First-principles data

gaseous InFCl2 / HSE06-D3(BJ)//r²SCAN+rVV10 (remark: only r2SCAN+rVV10 has a lab check's verdict) / dimerisation energy (per dimer, negative if bound) -1.95 eV